Calculated properties

Compound	Symmetry	System	Method	Formation energy [eV per atom]	experiment
Al₃₅VN₃₆	P3m1	-	r²SCAN	-1.60	-
K₂VSbSeS₄	Pnma	-	r2SCAN+rVV10	-1.02	-
AlSi₆	P-3m1	-	r²SCAN	0.10	-
Fe3Pd	Fm-3m	-	r²SCAN	0.02	-
Mg₆ZnAlSbTe₇	Pma2	-	r2SCAN+rVV10	-0.84	-
ZrN	P6₃/mmc	-	r²SCAN	-1.96	ZrN (cubic, Fm-3m): formation enthalpy -366 kJ/mol
tausonite (SrTiO₃)	-	-	r2SCAN+U+rVV10	-3.48	formation enthalpy -398.9 kcal/mol
K₆Li₃Al₃Sb₂As₄	C222	-	r2SCAN+rVV10	-0.70	-
Li₃NdAs₂	P-3m1	-	r²SCAN	-1.16	-
Cs₂MgTe₂	Ibam	-	r²SCAN	-1.29	-
BeSnAs₂	Pna2₁	-	r²SCAN	-0.24	-
Nb₄O₉(O₂)	C2	-	r²SCAN	-2.58	-
Ru2Ta3O10	P42/mnm	-	r²SCAN	-2.43	-
Ba₄SmSbS₄	I4/m	-	r2SCAN+rVV10	-2.17	-
Y₂₃HfTaMo₃O₄₈	P1	-	r²SCAN	-3.61	-
B₅C₂N₅	Cm	-	r²SCAN	-1.09	-
MgZnSi₂N₄	P2₁	-	HSE	-1.07	-
Fe₂GaV₃O₁₂	P-1	-	r2SCAN+U	-2.14	-
Hg(UO2)2(SeO4)3	P-1	-	r2SCAN+rVV10	-1.59	-
MnAl₂B	Pmmm	-	r²SCAN	-0.23	-
VMo₇Ge₆Si₁₀	Pmma	-	r²SCAN	-0.32	-
Tc₂₃Ni₆Pd₁₅	Pm	-	r²SCAN	-0.06	-
SrLaMnAlO6	P63/mmc	-	r2SCAN+rVV10	-3.18	-
NaMoSe₂	P-1	without spin polarization	HSE06+D3	-0.86	-